Relaxed structures from a DFT study of Mn substituting for Al at the coincidence interface of Al-terminated θ-CuAl2(001) with Ti(0001)

They can include metastable forms and reference structures, such as a clean host or a free molecule. Learned potentials proposed many of the starting structures, and made any amorphous part.

A periodic cell (Al59Cu30MnTi60, net moment 1.5 μB), relaxed in r2SCAN with the first 33 atoms held:
150
Lattice="6.0007 6.0007 0 -12.0015 6.0007 0 -1.7239 -0.3663 21.6312" pbc="T T T"
Cu -4.832 5.656 0.276
Al -7.832 8.625 0.277
Al -4.163 10.399 0.41
Al -1.536 2.36 0.466
Ti 0.922 6.165 18.392
Ti -7.492 8.605 18.368
Ti -3.84 4.972 18.502
Ti -0.301 1.353 18.566
Ti -6.139 2.636 18.611
Ti 3.599 5.186 18.623
Ti -8.747 3.722 18.656
Ti -0.957 4.064 18.813
Ti -9.323 6.45 18.86
Ti -4.796 7.582 18.874
Ti 1.766 3.114 19.14
Ti -6.548 5.341 19.232
Ti -2.065 6.854 19.246
Ti -3.009 1.9 19.301
Ti -5.499 10.45 19.293
Cu -2.578 4.207 20.701
Cu 0.561 7.338 20.675
Cu -8.02 9.751 20.707
Al -4.906 3.702 20.839
Cu -11.01 6.674 20.825
Al 1.985 5.353 20.946
Al -6.831 7.6 20.859
Al -1.377 0.163 21.082
Al -0.518 2.738 21.098
Al -9.131 5.097 21.092
Al -7.426 2.849 21.201
Al -4.099 6.186 21.247
Cu -3.94 8.69 21.194
Al -0.828 5.589 21.53
Cu -3.826 7.807 1.312
Cu -6.859 10.838 1.31
Cu -0.992 4.824 1.386
Cu 2.064 7.734 1.381
Cu -10.009 7.78 1.391
Cu -6.72 4.513 1.484
Al -7.894 6.665 2.374
Al -5.983 8.668 2.475
Al 0.057 2.764 2.634
Al -2.993 3.806 2.578
Al 3.053 3.816 2.586
Al 1.103 5.723 2.642
Al -1.946 6.795 2.583
Al 4.135 6.751 2.624
Al -2.822 9.736 2.606
Al -10.803 5.697 2.672
Al -4.895 5.785 2.728
Al 0.049 8.596 2.707
Cu -6.864 10.714 3.73
Cu -3.878 1.755 3.774
Cu -6.915 4.771 3.844
Cu -0.941 4.78 3.764
Cu -9.886 7.749 3.772
Cu -3.956 7.828 3.774
Al -1.839 2.724 4.94
Al 1.129 3.843 4.949
Al 3.068 5.668 4.929
Al -3.015 5.761 4.932
Al 0.059 0.803 4.954
Al -4.844 3.805 4.976
Al -5.995 6.847 5.026
Al 0.045 6.842 4.963
Al -7.865 8.713 4.968
Al -1.869 8.737 5.014
Al -4.825 9.859 4.976
Al -8.896 5.773 5.053
Cu -0.954 4.823 6.135
Cu -3.866 1.739 6.151
Cu -6.849 4.734 6.24
Cu -9.947 7.814 6.175
Cu -3.918 7.853 6.193
Cu -6.846 10.762 6.154
Al -1.797 0.768 7.19
Al -1.895 6.904 7.213
Al -0.019 2.81 7.276
Al 3.181 3.722 7.346
Al -3.042 3.89 7.262
Al 1.219 5.629 7.251
Al -5.843 2.675 7.354
Al -10.825 5.783 7.403
Al -4.942 5.872 7.364
Mn -7.816 6.858 7.407
Al -5.923 8.766 7.426
Al -2.848 9.851 7.472
Cu -3.671 1.658 8.541
Cu -1.042 5.006 8.523
Cu -10.047 7.857 8.632
Cu -6.756 4.636 8.731
Cu -3.852 7.856 8.687
Cu -6.835 10.808 8.668
Al -0.449 1.189 9.498
Al -1.458 8.206 9.564
Al 2.999 5.255 9.654
Al -3.489 5.636 9.656
Al -8.837 5.803 9.67
Al -7.922 8.673 9.747
Al -4.728 9.988 9.69
Al -2.2 3.263 9.788
Al 0.616 3.689 9.802
Al 0.611 6.456 9.761
Al -5.976 6.824 9.8
Al -4.965 3.245 9.969
Ti -1.418 5.535 11.328
Ti -3.234 1.286 11.411
Ti -10.352 7.669 11.398
Ti -7.051 4.286 11.515
Ti -3.26 8.089 11.504
Ti -6.708 11.579 11.565
Ti -7.801 6.944 11.901
Ti -5.952 8.886 11.863
Ti 1.271 5.013 11.987
Ti -0.844 2.543 12.068
Ti -3.464 3.952 12.1
Ti -9.779 4.851 12.139
Ti -0.009 7.649 12.125
Ti -4.892 6.12 12.337
Ti -8.489 9.594 12.331
Ti -2.098 6.992 13.9
Ti -5.612 3.424 14.047
Ti -0.988 4.532 14.001
Ti 3.78 5.705 13.978
Ti -9.449 6.85 14.05
Ti -3.153 2.239 14.106
Ti 1.448 3.319 14.102
Ti -4.527 8.118 14.14
Ti -5.744 10.572 14.072
Ti -8.351 3.616 14.207
Ti -6.867 5.765 14.151
Ti -0.087 1.19 14.447
Ti 1.159 6.081 14.424
Ti -7.213 8.361 14.502
Ti -3.592 4.912 14.697
Ti -0.303 7.56 16.032
Ti -8.684 9.933 16.112
Ti -9.852 5.041 16.22
Ti -1.456 2.755 16.338
Ti -5.113 6.347 16.369
Ti -3.021 0.601 16.5
Ti -6.684 4.166 16.572
Ti 0.724 4.228 16.621
Ti -1.744 5.425 16.633
Ti -7.74 6.601 16.636
Ti -10.237 7.713 16.607
Ti -5.421 8.994 16.638
Ti -4.159 3.01 16.691
Ti -12.512 5.416 16.663
Ti -2.924 7.889 16.672

A periodic cell (Al59Cu30MnTi60, net moment 0.3 μB), relaxed in r2SCAN with the first 33 atoms held:
150
Lattice="6.0007 6.0007 0 -12.0015 6.0007 0 -1.7239 -0.3663 21.6312" pbc="T T T"
Cu -4.832 5.656 0.276
Al -7.832 8.625 0.277
Al -4.163 10.399 0.41
Al -1.536 2.36 0.466
Ti 0.922 6.165 18.392
Ti -7.492 8.605 18.368
Ti -3.84 4.972 18.502
Ti -0.301 1.353 18.566
Ti -6.139 2.636 18.611
Ti 3.599 5.186 18.623
Ti -8.747 3.722 18.656
Ti -0.957 4.064 18.813
Ti -9.323 6.45 18.86
Ti -4.796 7.582 18.874
Ti 1.766 3.114 19.14
Ti -6.548 5.341 19.232
Ti -2.065 6.854 19.246
Ti -3.009 1.9 19.301
Ti -5.499 10.45 19.293
Cu -2.578 4.207 20.701
Cu 0.561 7.338 20.675
Cu -8.02 9.751 20.707
Al -4.906 3.702 20.839
Cu -11.01 6.674 20.825
Al 1.985 5.353 20.946
Al -6.831 7.6 20.859
Al -1.377 0.163 21.082
Al -0.518 2.738 21.098
Al -9.131 5.097 21.092
Al -7.426 2.849 21.201
Al -4.099 6.186 21.247
Cu -3.94 8.69 21.194
Al -0.828 5.589 21.53
Cu -3.811 7.785 1.306
Cu -6.864 10.835 1.306
Cu -0.98 4.806 1.391
Cu 2.075 7.708 1.387
Cu -10.009 7.756 1.392
Cu -6.714 4.502 1.483
Al -7.873 6.657 2.376
Al -5.961 8.655 2.446
Al 0.065 2.751 2.64
Al -2.963 3.761 2.597
Al 3.04 3.797 2.581
Al 1.097 5.708 2.646
Al 4.144 6.742 2.636
Al -1.927 6.776 2.586
Al -2.811 9.711 2.598
Al -10.805 5.665 2.677
Al -4.861 5.734 2.723
Al 0.063 8.584 2.71
Cu -6.873 10.689 3.72
Cu -3.878 1.723 3.79
Cu -6.905 4.748 3.845
Cu -0.931 4.754 3.779
Cu -9.888 7.715 3.774
Cu -3.939 7.795 3.761
Al 3.056 5.633 4.939
Al -3.001 5.725 4.935
Al -7.874 8.679 4.945
Al 0.05 0.751 4.967
Al -1.829 2.686 4.959
Al -4.844 3.78 4.99
Al 1.127 3.787 4.983
Al -8.932 5.703 5.002
Al -5.978 6.819 4.995
Al 0.049 6.81 4.984
Al -1.875 8.705 5.012
Al -4.855 9.799 4.973
Cu -6.88 10.678 6.147
Cu -3.865 1.712 6.172
Cu -6.892 4.731 6.24
Cu -0.939 4.772 6.157
Cu -9.929 7.73 6.18
Cu -3.934 7.8 6.185
Al -1.798 0.675 7.211
Al -1.888 6.879 7.208
Al -0.029 2.718 7.297
Al -3.014 3.848 7.273
Al 1.216 5.609 7.272
Al -4.919 5.804 7.348
Al -5.84 2.657 7.359
Al 3.127 3.69 7.354
Al -7.878 6.787 7.369
Al -5.95 8.693 7.417
Al -2.922 9.831 7.442
Al -10.974 5.78 7.48
Cu -1.022 4.996 8.546
Cu -3.598 1.634 8.579
Cu -10.055 7.77 8.639
Cu -6.781 4.626 8.698
Cu -3.872 7.809 8.675
Cu -6.86 10.673 8.692
Mn -0.629 1.23 9.486
Al -1.465 8.203 9.559
Al 3.045 5.306 9.679
Al -3.483 5.618 9.667
Al -8.796 5.776 9.714
Al -4.684 9.976 9.656
Al -2.192 3.276 9.836
Al 0.628 3.624 9.817
Al 0.619 6.454 9.769
Al -5.976 6.788 9.825
Al -7.997 8.632 9.759
Al -4.956 3.235 9.953
Ti -3.236 1.303 11.449
Ti -1.425 5.548 11.359
Ti -10.41 7.574 11.392
Ti -7.016 4.305 11.51
Ti -3.264 8.09 11.503
Ti -6.621 11.649 11.485
Ti -5.979 8.943 11.789
Ti -7.782 6.974 11.924
Ti 1.232 5.029 11.987
Ti -0.865 2.649 12.124
Ti -3.494 3.971 12.104
Ti -0.016 7.654 12.128
Ti -9.745 4.819 12.157
Ti -8.544 9.617 12.31
Ti -4.898 6.141 12.363
Ti -2.112 7.018 13.914
Ti -0.977 4.581 14.036
Ti 3.794 5.727 13.952
Ti -9.455 6.862 14.044
Ti -3.154 2.257 14.128
Ti 1.438 3.333 14.119
Ti -5.608 3.432 14.055
Ti -4.547 8.148 14.122
Ti -5.745 10.593 14.056
Ti -8.35 3.618 14.231
Ti -6.876 5.768 14.169
Ti -0.088 1.21 14.444
Ti 1.183 6.095 14.421
Ti -7.228 8.378 14.476
Ti -3.583 4.919 14.703
Ti -0.301 7.567 16.032
Ti -8.679 9.95 16.098
Ti -9.853 5.054 16.215
Ti -1.452 2.77 16.339
Ti -5.111 6.361 16.358
Ti -3.011 0.608 16.502
Ti -6.681 4.176 16.581
Ti 0.73 4.24 16.629
Ti -1.743 5.437 16.648
Ti -7.74 6.614 16.634
Ti -10.233 7.726 16.609
Ti -5.427 9.004 16.629
Ti -4.158 3.016 16.697
Ti -12.508 5.425 16.656
Ti -2.927 7.896 16.674

A periodic cell (Al59Cu30MnTi60, net moment 1.3 μB), relaxed in r2SCAN with the first 33 atoms held:
150
Lattice="6.0007 6.0007 0 -12.0015 6.0007 0 -1.7239 -0.3663 21.6312" pbc="T T T"
Cu -4.832 5.656 0.276
Al -7.832 8.625 0.277
Al -4.163 10.399 0.41
Al -1.536 2.36 0.466
Ti 0.922 6.165 18.392
Ti -7.492 8.605 18.368
Ti -3.84 4.972 18.502
Ti -0.301 1.353 18.566
Ti -6.139 2.636 18.611
Ti 3.599 5.186 18.623
Ti -8.747 3.722 18.656
Ti -0.957 4.064 18.813
Ti -9.323 6.45 18.86
Ti -4.796 7.582 18.874
Ti 1.766 3.114 19.14
Ti -6.548 5.341 19.232
Ti -2.065 6.854 19.246
Ti -3.009 1.9 19.301
Ti -5.499 10.45 19.293
Cu -2.578 4.207 20.701
Cu 0.561 7.338 20.675
Cu -8.02 9.751 20.707
Al -4.906 3.702 20.839
Cu -11.01 6.674 20.825
Al 1.985 5.353 20.946
Al -6.831 7.6 20.859
Al -1.377 0.163 21.082
Al -0.518 2.738 21.098
Al -9.131 5.097 21.092
Al -7.426 2.849 21.201
Al -4.099 6.186 21.247
Cu -3.94 8.69 21.194
Al -0.828 5.589 21.53
Cu -3.819 7.804 1.303
Cu -6.854 10.855 1.307
Cu -0.981 4.82 1.386
Cu 2.055 7.749 1.379
Cu -10.008 7.779 1.397
Cu -6.709 4.52 1.482
Al -7.881 6.678 2.379
Al -5.968 8.685 2.457
Al 0.057 2.763 2.644
Al -2.98 3.8 2.577
Al 3.047 3.829 2.577
Al 1.095 5.739 2.646
Al -1.937 6.798 2.577
Al 4.131 6.764 2.628
Al -2.8 9.727 2.593
Al -10.785 5.684 2.68
Al -4.874 5.782 2.716
Al 0.043 8.609 2.72
Cu -6.86 10.73 3.724
Cu -3.884 1.763 3.777
Cu -6.903 4.79 3.838
Cu -0.938 4.783 3.769
Cu -9.877 7.745 3.778
Cu -3.943 7.831 3.756
Al -1.841 2.724 4.944
Al 3.056 5.681 4.926
Al -3.008 5.767 4.926
Al -7.867 8.735 4.944
Al 0.062 0.798 4.964
Al -4.846 3.827 4.978
Al 1.135 3.84 4.958
Al -8.915 5.729 5.032
Al -5.982 6.864 5
Al 0.009 6.874 4.965
Al -4.834 9.838 4.988
Al -1.912 8.795 5.066
Cu -0.954 4.833 6.138
Cu -6.879 10.757 6.147
Cu -3.898 1.756 6.151
Cu -6.857 4.801 6.239
Cu -9.925 7.787 6.179
Cu -3.954 7.819 6.178
Al -1.808 0.786 7.19
Al 1.195 5.648 7.248
Al -1.923 6.933 7.215
Al -0.002 2.805 7.274
Al 3.142 3.744 7.337
Al -3.026 3.871 7.263
Al -4.906 5.837 7.346
Al -5.877 2.744 7.352
Al -10.831 5.726 7.407
Al -7.861 6.807 7.393
Al -5.92 8.763 7.418
Mn -2.876 9.821 7.531
Cu -3.698 1.663 8.534
Cu -1.056 5.018 8.525
Cu -10 7.826 8.628
Cu -6.873 10.801 8.648
Cu -3.897 7.791 8.7
Cu -6.738 4.707 8.753
Al -0.419 1.172 9.484
Al 2.978 5.275 9.648
Al -1.48 8.236 9.553
Al -3.495 5.605 9.673
Al -8.874 5.74 9.675
Al -4.768 9.932 9.684
Al -2.194 3.242 9.784
Al 0.623 3.687 9.784
Al 0.589 6.465 9.761
Al -7.907 8.717 9.778
Al -5.945 6.848 9.853
Al -4.966 3.241 9.974
Ti -1.417 5.521 11.336
Ti -3.251 1.282 11.424
Ti -10.339 7.667 11.386
Ti -7.047 4.3 11.51
Ti -3.256 8.083 11.511
Ti -6.723 11.548 11.542
Ti -7.83 6.929 11.883
Ti -5.968 8.854 11.891
Ti 1.266 5.001 11.972
Ti -0.835 2.526 12.057
Ti -3.456 3.944 12.101
Ti -0.027 7.652 12.119
Ti -9.808 4.838 12.159
Ti -4.875 6.118 12.378
Ti -8.506 9.588 12.364
Ti -2.1 6.985 13.904
Ti -5.612 3.424 14.046
Ti -0.994 4.521 14.001
Ti 3.777 5.708 13.98
Ti -3.152 2.237 14.113
Ti 1.433 3.315 14.115
Ti -9.456 6.853 14.053
Ti -5.761 10.568 14.083
Ti -8.348 3.615 14.198
Ti -6.877 5.769 14.151
Ti -4.522 8.123 14.158
Ti -0.095 1.187 14.449
Ti 1.156 6.077 14.408
Ti -7.214 8.352 14.519
Ti -3.589 4.904 14.705
Ti -0.301 7.557 16.03
Ti -8.688 9.932 16.111
Ti -9.852 5.037 16.21
Ti -1.459 2.751 16.346
Ti -5.116 6.347 16.363
Ti -3.028 0.598 16.499
Ti -6.686 4.163 16.572
Ti 0.721 4.23 16.622
Ti -1.746 5.424 16.635
Ti -7.743 6.597 16.639
Ti -10.239 7.711 16.612
Ti -5.421 8.995 16.647
Ti -4.161 3.009 16.693
Ti -12.514 5.416 16.668
Ti -2.923 7.889 16.678

A periodic cell (Al59Cu30MnTi60, net moment 1.8 μB), relaxed in r2SCAN with the first 33 atoms held:
150
Lattice="6.0007 6.0007 0 -12.0015 6.0007 0 -1.7239 -0.3663 21.6312" pbc="T T T"
Cu -4.832 5.656 0.276
Al -7.832 8.625 0.277
Al -4.163 10.399 0.41
Al -1.536 2.36 0.466
Ti 0.922 6.165 18.392
Ti -7.492 8.605 18.368
Ti -3.84 4.972 18.502
Ti -0.301 1.353 18.566
Ti -6.139 2.636 18.611
Ti 3.599 5.186 18.623
Ti -8.747 3.722 18.656
Ti -0.957 4.064 18.813
Ti -9.323 6.45 18.86
Ti -4.796 7.582 18.874
Ti 1.766 3.114 19.14
Ti -6.548 5.341 19.232
Ti -2.065 6.854 19.246
Ti -3.009 1.9 19.301
Ti -5.499 10.45 19.293
Cu -2.578 4.207 20.701
Cu 0.561 7.338 20.675
Cu -8.02 9.751 20.707
Al -4.906 3.702 20.839
Cu -11.01 6.674 20.825
Al 1.985 5.353 20.946
Al -6.831 7.6 20.859
Al -1.377 0.163 21.082
Al -0.518 2.738 21.098
Al -9.131 5.097 21.092
Al -7.426 2.849 21.201
Al -4.099 6.186 21.247
Cu -3.94 8.69 21.194
Al -0.828 5.589 21.53
Cu -3.81 7.809 1.302
Cu -6.864 10.858 1.298
Cu -0.981 4.819 1.386
Cu -9.999 7.78 1.397
Cu 2.053 7.753 1.379
Cu -6.717 4.528 1.492
Al -7.871 6.693 2.392
Al -5.954 8.696 2.442
Al 0.067 2.766 2.635
Al -2.988 3.809 2.579
Al 3.05 3.819 2.582
Al 1.101 5.731 2.642
Al -1.929 6.797 2.572
Al 4.13 6.769 2.621
Al -2.813 9.746 2.604
Al -10.801 5.697 2.671
Al -4.885 5.792 2.729
Al 0.048 8.612 2.719
Cu -6.869 10.734 3.708
Cu -3.882 1.762 3.775
Cu -0.938 4.778 3.765
Cu -9.868 7.749 3.783
Cu -3.932 7.834 3.754
Cu -6.911 4.797 3.857
Al 0.047 0.8 4.949
Al -1.846 2.724 4.941
Al 3.047 5.68 4.918
Al -3 5.75 4.921
Al -4.856 3.822 4.989
Al 1.138 3.826 4.959
Al -8.947 5.721 5.014
Al 0.043 6.837 4.964
Al -5.972 6.872 5.029
Al -7.851 8.732 4.966
Al -1.87 8.732 5.012
Al -4.881 9.809 5.002
Cu -0.941 4.8 6.135
Cu -6.91 10.776 6.131
Cu -3.89 1.756 6.153
Cu -9.939 7.757 6.182
Cu -3.897 7.792 6.173
Cu -6.908 4.753 6.254
Al -1.82 0.787 7.188
Al -1.869 6.883 7.213
Al 0.005 2.787 7.276
Al 3.158 3.718 7.348
Al -3.043 3.886 7.267
Al 1.212 5.628 7.255
Al -5.861 2.704 7.359
Al -10.898 5.709 7.39
Al -4.945 5.856 7.365
Al -7.862 6.826 7.386
Mn -5.964 8.72 7.414
Al -2.914 9.78 7.463
Cu -3.701 1.66 8.542
Cu -1.037 4.972 8.524
Cu -10.021 7.786 8.626
Cu -6.815 4.659 8.728
Cu -3.833 7.791 8.686
Cu -6.896 10.819 8.658
Al -0.447 1.17 9.493
Al -1.471 8.211 9.562
Al 2.97 5.263 9.665
Al -3.501 5.594 9.666
Al -8.887 5.751 9.688
Al -7.898 8.704 9.747
Al -4.791 9.925 9.657
Al -2.204 3.238 9.791
Al 0.632 3.668 9.789
Al 0.587 6.449 9.762
Al -5.951 6.855 9.8
Al -4.983 3.239 9.97
Ti -1.431 5.52 11.337
Ti -3.256 1.279 11.429
Ti -10.347 7.653 11.383
Ti -7.061 4.295 11.505
Ti -3.266 8.082 11.508
Ti -6.73 11.563 11.563
Ti -7.824 6.93 11.894
Ti -5.973 8.861 11.873
Ti 1.247 4.996 11.982
Ti -0.835 2.53 12.062
Ti -3.478 3.938 12.098
Ti -9.808 4.833 12.135
Ti -0.029 7.649 12.119
Ti -4.882 6.119 12.337
Ti -8.509 9.583 12.337
Ti -2.104 6.985 13.904
Ti -5.62 3.421 14.047
Ti -0.996 4.521 14.004
Ti 3.766 5.698 13.975
Ti -9.463 6.838 14.047
Ti -3.158 2.237 14.114
Ti 1.437 3.31 14.108
Ti -6.874 5.765 14.143
Ti -4.532 8.114 14.143
Ti -5.76 10.563 14.075
Ti -8.356 3.613 14.207
Ti -0.102 1.183 14.449
Ti 1.15 6.076 14.418
Ti -7.224 8.352 14.506
Ti -3.599 4.907 14.695
Ti -0.307 7.557 16.034
Ti -8.69 9.929 16.115
Ti -9.859 5.035 16.221
Ti -1.462 2.752 16.345
Ti -5.119 6.344 16.369
Ti -3.028 0.597 16.499
Ti -6.69 4.163 16.569
Ti 0.719 4.226 16.621
Ti -1.75 5.422 16.633
Ti -7.746 6.597 16.634
Ti -10.242 7.708 16.606
Ti -5.426 8.99 16.639
Ti -4.164 3.009 16.692
Ti -12.517 5.412 16.666
Ti -2.928 7.886 16.675

A periodic cell (Al59Cu30MnTi60, net moment 1.3 μB), relaxed in r2SCAN with the first 33 atoms held:
150
Lattice="6.0007 6.0007 0 -12.0015 6.0007 0 -1.7239 -0.3663 21.6312" pbc="T T T"
Cu -4.832 5.656 0.276
Al -7.832 8.625 0.277
Al -4.163 10.399 0.41
Al -1.536 2.36 0.466
Ti 0.922 6.165 18.392
Ti -7.492 8.605 18.368
Ti -3.84 4.972 18.502
Ti -0.301 1.353 18.566
Ti -6.139 2.636 18.611
Ti 3.599 5.186 18.623
Ti -8.747 3.722 18.656
Ti -0.957 4.064 18.813
Ti -9.323 6.45 18.86
Ti -4.796 7.582 18.874
Ti 1.766 3.114 19.14
Ti -6.548 5.341 19.232
Ti -2.065 6.854 19.246
Ti -3.009 1.9 19.301
Ti -5.499 10.45 19.293
Cu -2.578 4.207 20.701
Cu 0.561 7.338 20.675
Cu -8.02 9.751 20.707
Al -4.906 3.702 20.839
Cu -11.01 6.674 20.825
Al 1.985 5.353 20.946
Al -6.831 7.6 20.859
Al -1.377 0.163 21.082
Al -0.518 2.738 21.098
Al -9.131 5.097 21.092
Al -7.426 2.849 21.201
Al -4.099 6.186 21.247
Cu -3.94 8.69 21.194
Al -0.828 5.589 21.53
Cu -3.824 7.804 1.306
Cu -6.874 10.86 1.31
Cu -1.022 4.84 1.377
Cu 2.082 7.705 1.389
Cu -10.011 7.767 1.389
Cu -6.724 4.51 1.485
Al -7.882 6.675 2.381
Al -5.977 8.682 2.45
Al 0.08 2.806 2.614
Al -2.983 3.777 2.592
Al 3.03 3.817 2.579
Al 1.086 5.716 2.648
Al -1.942 6.812 2.585
Al -2.831 9.737 2.604
Al -1.837 0.792 2.666
Al -10.822 5.693 2.675
Al -4.879 5.756 2.722
Al 0.066 8.601 2.705
Cu -6.884 10.729 3.728
Cu -3.88 1.74 3.789
Cu -6.92 4.767 3.844
Cu -0.957 4.786 3.758
Cu -9.892 7.736 3.768
Cu -3.961 7.82 3.761
Al 3.009 5.625 4.929
Al -3.035 5.755 4.922
Al -7.885 8.703 4.936
Al 0.032 0.811 4.989
Al -1.84 2.725 4.961
Al -4.857 3.791 4.989
Al 1.07 3.781 5.014
Al -8.94 5.717 4.998
Al -5.996 6.837 4.996
Al 0.016 6.837 4.961
Al -1.901 8.731 5.01
Al -4.881 9.825 4.976
Cu -1.007 4.846 6.129
Cu -6.917 10.704 6.148
Cu -3.908 1.703 6.159
Cu -6.897 4.74 6.239
Cu -9.918 7.727 6.17
Cu -3.968 7.827 6.188
Al -1.853 0.696 7.217
Al -1.936 6.91 7.205
Mn -0.106 2.724 7.265
Al 3.092 3.699 7.346
Al -3.027 3.841 7.265
Al 1.136 5.58 7.267
Al -5.872 2.675 7.354
Al -10.934 5.758 7.397
Al -4.933 5.816 7.352
Al -7.867 6.795 7.371
Al -5.969 8.727 7.419
Al -2.912 9.814 7.465
Cu -3.712 1.631 8.544
Cu -1.095 5.029 8.541
Cu -10.007 7.768 8.614
Cu -6.805 4.641 8.705
Cu -3.912 7.831 8.694
Cu -6.891 10.735 8.676
Al -0.42 1.157 9.477
Al -1.482 8.186 9.557
Al 0.632 3.668 9.698
Al 2.982 5.267 9.666
Al -3.47 5.622 9.655
Al -8.834 5.79 9.709
Al -4.744 9.999 9.67
Al -2.179 3.216 9.771
Al 0.584 6.44 9.774
Al -5.982 6.78 9.831
Al -7.963 8.666 9.781
Al -4.977 3.24 9.95
Ti -3.26 1.269 11.439
Ti -1.435 5.523 11.357
Ti -10.334 7.698 11.402
Ti -7.05 4.292 11.504
Ti -3.254 8.112 11.52
Ti -6.704 11.584 11.572
Ti -5.953 8.869 11.832
Ti 1.237 4.948 11.948
Ti -7.796 6.949 11.926
Ti -0.839 2.528 12.066
Ti -3.472 3.93 12.082
Ti -0.021 7.644 12.123
Ti -9.795 4.859 12.155
Ti -4.868 6.111 12.351
Ti -8.481 9.618 12.361
Ti -2.097 6.997 13.906
Ti -5.607 3.422 14.044
Ti -0.977 4.526 14.007
Ti 3.792 5.721 13.986
Ti -3.147 2.245 14.119
Ti 1.459 3.315 14.111
Ti -9.442 6.85 14.065
Ti -4.525 8.12 14.139
Ti -5.751 10.564 14.08
Ti -8.35 3.621 14.199
Ti -6.861 5.762 14.162
Ti -0.077 1.188 14.444
Ti 1.173 6.075 14.38
Ti -7.206 8.353 14.511
Ti -3.576 4.904 14.688
Ti -0.289 7.553 16.02
Ti -8.678 9.933 16.11
Ti -9.848 5.039 16.217
Ti -1.452 2.753 16.337
Ti -5.103 6.346 16.36
Ti -3.026 0.6 16.503
Ti -6.681 4.162 16.573
Ti 0.727 4.235 16.617
Ti -1.741 5.425 16.634
Ti -7.734 6.598 16.642
Ti -10.233 7.714 16.615
Ti -5.416 8.993 16.639
Ti -4.156 3.013 16.689
Ti -12.51 5.418 16.667
Ti -2.915 7.891 16.674

A periodic cell (Al59Cu30MnTi60, net moment 0.3 μB), relaxed in r2SCAN with the first 33 atoms held:
150
Lattice="6.0007 6.0007 0 -12.0015 6.0007 0 -1.7239 -0.3663 21.6312" pbc="T T T"
Cu -4.832 5.656 0.276
Al -7.832 8.625 0.277
Al -4.163 10.399 0.41
Al -1.536 2.36 0.466
Ti 0.922 6.165 18.392
Ti -7.492 8.605 18.368
Ti -3.84 4.972 18.502
Ti -0.301 1.353 18.566
Ti -6.139 2.636 18.611
Ti 3.599 5.186 18.623
Ti -8.747 3.722 18.656
Ti -0.957 4.064 18.813
Ti -9.323 6.45 18.86
Ti -4.796 7.582 18.874
Ti 1.766 3.114 19.14
Ti -6.548 5.341 19.232
Ti -2.065 6.854 19.246
Ti -3.009 1.9 19.301
Ti -5.499 10.45 19.293
Cu -2.578 4.207 20.701
Cu 0.561 7.338 20.675
Cu -8.02 9.751 20.707
Al -4.906 3.702 20.839
Cu -11.01 6.674 20.825
Al 1.985 5.353 20.946
Al -6.831 7.6 20.859
Al -1.377 0.163 21.082
Al -0.518 2.738 21.098
Al -9.131 5.097 21.092
Al -7.426 2.849 21.201
Al -4.099 6.186 21.247
Cu -3.94 8.69 21.194
Al -0.828 5.589 21.53
Cu -3.818 7.807 1.309
Cu -6.868 10.854 1.302
Cu -1 4.827 1.387
Cu 2.057 7.742 1.383
Cu -10.012 7.781 1.393
Cu -6.719 4.515 1.484
Al -7.885 6.679 2.373
Al -5.971 8.685 2.45
Al 0.052 2.766 2.637
Al -2.998 3.801 2.581
Al 3.038 3.826 2.573
Al 1.088 5.736 2.643
Al -1.94 6.803 2.591
Al 4.124 6.766 2.63
Al -2.816 9.738 2.603
Al -10.81 5.697 2.665
Al -4.885 5.787 2.723
Al 0.049 8.609 2.721
Cu -6.878 10.729 3.718
Cu -3.891 1.76 3.785
Cu -6.917 4.784 3.844
Cu -0.951 4.777 3.767
Cu -9.89 7.749 3.774
Cu -3.946 7.837 3.771
Al 3.043 5.671 4.925
Al -3.014 5.767 4.942
Al -7.867 8.72 4.938
Al 0.044 0.793 4.957
Al -1.858 2.721 4.954
Al -4.856 3.821 4.998
Al 1.123 3.83 4.957
Al -8.93 5.738 5.01
Al 0.023 6.835 4.976
Al -5.985 6.854 5.005
Al -1.884 8.737 5.038
Al -4.864 9.843 4.971
Cu -0.964 4.8 6.134
Cu -6.886 10.741 6.148
Cu -3.897 1.746 6.168
Cu -6.896 4.763 6.244
Cu -9.929 7.771 6.179
Cu -3.94 7.852 6.197
Al -1.817 0.759 7.184
Al -5.913 2.645 7.333
Al -0.012 2.776 7.266
Al 3.136 3.735 7.335
Al -3.075 3.886 7.291
Al 1.173 5.612 7.257
Al -4.926 5.881 7.335
Al -1.984 6.828 7.308
Al -10.86 5.736 7.387
Al -7.851 6.836 7.369
Al -5.931 8.766 7.43
Al -2.854 9.813 7.502
Cu -3.701 1.58 8.55
Cu -1.072 4.93 8.529
Cu -10.011 7.799 8.622
Cu -6.695 4.669 8.729
Cu -3.861 7.851 8.735
Cu -6.875 10.79 8.67
Al -0.482 1.178 9.489
Mn -3.721 5.429 9.606
Al -1.479 8.258 9.575
Al 2.947 5.223 9.669
Al -8.78 5.791 9.712
Al -4.736 10.031 9.679
Al -2.258 3.23 9.821
Al 0.59 3.638 9.784
Al 0.538 6.419 9.764
Al -7.93 8.678 9.772
Al -5.926 6.835 9.853
Al -4.98 3.145 9.978
Ti -1.624 5.587 11.261
Ti -10.352 7.671 11.396
Ti -3.273 1.21 11.459
Ti -6.969 4.339 11.518
Ti -3.277 8.174 11.52
Ti -6.707 11.578 11.568
Ti -7.788 6.986 11.93
Ti -5.964 8.91 11.852
Ti 1.14 4.968 11.984
Ti -0.879 2.505 12.064
Ti -3.527 3.864 12.124
Ti -0.046 7.613 12.12
Ti -9.759 4.872 12.154
Ti -4.765 6.119 12.304
Ti -8.523 9.636 12.341
Ti -2.117 7.003 13.886
Ti -5.622 3.415 14.05
Ti -0.997 4.538 13.961
Ti 3.791 5.718 13.983
Ti -3.164 2.233 14.128
Ti 1.438 3.31 14.106
Ti -6.824 5.784 14.134
Ti -9.429 6.852 14.068
Ti -4.527 8.127 14.132
Ti -5.736 10.576 14.078
Ti -8.337 3.637 14.211
Ti 1.175 6.054 14.432
Ti -0.074 1.186 14.451
Ti -7.215 8.378 14.509
Ti -3.58 4.896 14.707
Ti -0.306 7.558 16.032
Ti -8.692 9.935 16.112
Ti -9.85 5.042 16.225
Ti -1.456 2.758 16.332
Ti -5.103 6.349 16.371
Ti -3.02 0.601 16.509
Ti -6.678 4.168 16.566
Ti 0.722 4.222 16.624
Ti -1.74 5.425 16.632
Ti -7.735 6.601 16.633
Ti -10.232 7.71 16.613
Ti -5.418 8.993 16.638
Ti -4.16 3.002 16.703
Ti -12.512 5.415 16.665
Ti -2.919 7.887 16.67
